DFT results

With HSE06, we obtain for a vacant O site in bixbyite In2O3 (charge +1, spin 1/2, about C1 symmetry, nucleus: In with 6 O at 2.12 to 2.23 Å, 6.75 Å from the atom with the most spin) (remark: probably depends on the cell's size; the isotropic part lacks core polarization) an isotropic hyperfine coupling constant a_iso for ¹¹⁵In of 155 MHz and a b(¹¹⁵In) (A∥ = a + 2b) of 1.26 MHz.